Simulation summary

When GePtO4 [I4_1md] is calculated with DFT-PBEsol (remark: doubtful), the static relative permittivity is 13.